DFT results

We ran DFT-HSE06 on a tungsten dopant on a lithium site (WLi) in intermetallic LiZr3 (I4/mmm) (1-in-8 replacement) and found that its substitution energy is 0.06 eV. When a beryllium dopant on a carbon site (BeC) in monoclinic disilver carbonate (1-in-6 replacement) is calculated with DFT-PBEsol, the substitution energy is -0.39 eV. We ran MS-B86bl on a palladium dopant on an antimony site (PdSb) (site 2 of 2) in hexagonal GST147 (P-3m1) (1-in-16 replacement) (remark: doubtful: it includes the strain energy of another functional's geometry) and found that its substitution energy is 0.25 eV. When Pt substituting for Co in Zr5CoPb3 (P63/mcm) (1 in 4) is calculated with DFT-PBEsol, the substitution energy is -1.07 eV. We ran WC on I substituting for Cl in Cs4HClBr2 (P2/m) (1 in 4) (remark: doubtful: it includes the strain energy of another functional's geometry) and found that its substitution energy is 0.93 eV. We ran vdW-DF3-opt1 on substitutional ruthenium (RuGe) (site 2 of 2) in 4H-germanium (1-in-32 replacement) (remark: doubtful: it includes the strain energy of another functional's geometry) and found that its substitution energy is 1.43 eV. When an iodine dopant on a sulfur site (IS) (site 3 of 6) in bismuth indium sulfide Bi3InS6 (Cm) (1-in-18 replacement) is calculated with r2SCAN+D3(BJ), the substitution energy is 0.72 eV. When a lead dopant on an yttrium site (PbY) in 3R-YCuO2 (1-in-7 replacement) is calculated with SevenNet-0 (machine-learned potential), the substitution energy is 6.47 eV. We ran PET-OMat-S (machine-learned potential) on a palladium dopant on a platinum site (PdPt) in L12 MnPt3 (Pm-3m) (1-in-24 replacement) and found that its substitution energy is 0.14 eV. We ran DFT-HSE06 on a fluorine dopant on a nitrogen site (FN) in hexagonal indium mononitride (1-in-18 replacement) (remark: doubtful: it includes the strain energy of another functional's geometry) and found that its substitution energy is -1.47 eV. When a phosphorus dopant on a nitrogen site (PN) in pyrite-type GeN2 (Pa-3) (1-in-16 replacement) is calculated with DFT-r2SCAN, the substitution energy is 2.40 eV. We ran PET-OMat-S (machine-learned potential) on a germanium dopant on a silicon site (GeSi) in HfSn2SiO8 (I-4m2) (1-in-4 replacement) and found that its substitution energy is 3.23 eV. When Pb substituting for Al in CuAlTe2 (I-42d) (1 in 8) is calculated with DFT-HSE06 (remark: doubtful: it includes the strain energy of another functional's geometry), the substitution energy is 1.70 eV. When Mo substituting for Al (next to 8 Al and 3 Mn) in gamma2-Mn5Al8 (R3m) (1 in 16) is calculated with DFT-PBEsol (remark: doubtful), the substitution energy is 0.22 eV. We ran vdW-DF2 on substitutional tellurium (TeSi) in hexagonal diamond elemental silicon (P6_3/mmc) (1-in-72 replacement) (remark: doubtful: it includes the strain energy of another functional's geometry) and found that its substitution energy is 2.52 eV. When Fe substituting for Nb in NbIr3 (Pm-3m) (1 in 8) is calculated with DFT-HSE06, the substitution energy is 2.17 eV. We ran DFT-PBEsol on a bismuth dopant on a tin site (BiSn) (site 1 of 2) in intermetallic YRu4Sn6 (I-42m) (1-in-18 replacement) and found that its substitution energy is 0.38 eV. When a titanium dopant on an antimony site (TiSb) in famatinite Cu3SbS4 (I-42m) (1-in-4 replacement) is calculated with DFT (LDA) (remark: doubtful: it includes the strain energy of another functional's geometry), the substitution energy is -3.04 eV. When a lead dopant on an indium site (PbIn) (site 2 of 3) in indium gallium aluminum nitride In3Ga4AlN8 (R3m) (1-in-9 replacement) is calculated with r2SCAN+rVV10, the substitution energy is 2.45 eV. When a zirconium dopant on a titanium site (ZrTi) in strontium titanium fluoride SrTiF5 (C2/c) (1-in-4 replacement) is calculated with r2SCAN+rVV10 (remark: doubtful: it includes the strain energy of another functional's geometry), the substitution energy is 0.02 eV. When a mercury dopant on a zinc site (HgZn) (site 3 of 6) in Zn6SeTe5 (Cm) (1-in-18 replacement) is calculated with r2SCAN+rVV10, the substitution energy is 0.95 eV. We ran DFT-HSE06 on a beryllium dopant on a cobalt site (BeCo) in cobalt zirconium silicide Co2ZrSi2 (I4/mmm) (1-in-10 replacement) and found that its substitution energy is 0.79 eV. We ran r2SCAN+rVV10 on a mercury dopant on a zinc site (HgZn) in intermetallic Ti3WZn2 (P4/mmm) (1-in-8 replacement) and found that its substitution energy is 0.25 eV. We ran r2SCAN+rVV10 on Ru substituting for S (3-fold site) in Sb2AsS2 (C2/m) (1 in 12) and found that its substitution energy is 2.80 eV.